Simulation summary

With r²SCAN, we obtain for Re₃AsS₃ in R3̄ a volume per atom of 19.1 Å3/atom.

Calculations on TlIn₃S₅ in C2/m with PBE yield a net magnetization of 0.00 μB per atom.